cubic lanthanum gallium garnet (space group Ia-3d, no. 230) was studied in HSE06, where its calculated smallest valence-to-conduction band separation at the same k-point equals 4.77 eV, its ρ equals 6.28 g/cm^3 and its decomposition energy ΔE_d (compound minus competing phases) equals -10 meV/atom. Within HSE06, orthorhombic barium peroxide (space group Pnnm, no. 58) is found to have a calculated smallest valence-to-conduction band separation at the same k-point of 5.19 eV. Within HSE06, tetragonal CdSiN2 (space group I-42d, no. 122) is found to have a calculated smallest valence-to-conduction band separation at the same k-point of 3.63 eV. orthorhombic Cs3InAs2 (space group Pbca, no. 61) was studied in HSE06, where its calculated smallest valence-to-conduction band separation at the same k-point equals 1.28 eV. Within HSEsol, monoclinic MgCdSi2P4 (space group Pc, no. 7) is found to have a calculated smallest valence-to-conduction band separation at the same k-point of 2.46 eV, a calculated E_g^SOC of 2.40 eV, a ρ of 3.17 g/cm^3 and a decomposition energy ΔE_d (compound minus competing phases) of 1 meV/atom. orthorhombic ScRuNOF6 (space group Aea2, no. 41) was studied in HSE06, where its calculated smallest valence-to-conduction band separation at the same k-point equals 3.21 eV. Within HSE06, orthorhombic TcIrSi3 (space group Pna21, no. 33) is found to have a calculated smallest valence-to-conduction band separation at the same k-point of 0.91 eV. Within HSE06, HgF2 (space group P42/mnm) is found to have a calculated smallest valence-to-conduction band separation at the same k-point of 2.99 eV.